When the (0001) surface of MnCo3Ga2 [P-3m1] (ending in Ga over Co and Ga and, on the other side, ending in Co over Ga) is calculated with r²SCAN, the average surface energy of the two slab faces is 1.88 J m⁻² and the mean direction-averaged surface stress (tensile positive) is 1.3 N/m.
When CH₆CdI₃N₃ [P2₁/c] is calculated with r2SCAN+rVV10, the E_hull is 19 meV atom⁻¹, the atomisation energy per atom is 3.43 eV per atom, the density ρ is 3.62 g/cc and the ΔEf with SOC is -0.435 eV per atom.